Simulation summary

With DFT (PBEsol), we obtain for Ba2Te2SeS (P1) (+2.4% biaxial strain in the (001) plane, other dimensions held) a lowest optical phonon at the zone centre (negative if imaginary) of 29.43 cm⁻¹.